First-principles data

| Crystal | Case | Theory | Remark | Migration barrier in the easiest direction minus the bulk's, plus the segregation energy [eV] |
|---|---|---|---|---|
| diffusion of the Si self-interstitial along the coincidence interface of Si-terminated CoSi2(111) with Ru(0001) | matched at 7:13 surface cells, rotated by 5.2°, Ru strained by 2% and 2% | GGA-PBEsol | the same calculation in r2SCAN missed its lab check; an idealized interface; metastable, as the host can rebuild around the defect; the defect's lowest form includes an antisite, and might come apart | -2.05 |
| diffusion of the Si vacancy along the coincidence interface of Si-terminated CoSi2(111) with two sheets of graphene | matched at 3:7 surface cells, rotated by 10.9°, graphene strained by 0.1% and 0.1% | rev-vdW-DF2 | the same calculation in r2SCAN missed its lab check; an idealized interface | -1.00 |